[r²SCAN] Ni6FeZr (space group P4/mmm, #123): net magnetic moment = 0.64 μB/atom
[PBEsol+SOC] MnLi2Cl4 (space group I-4, #82): net magnetic moment = 0.71 μB/atom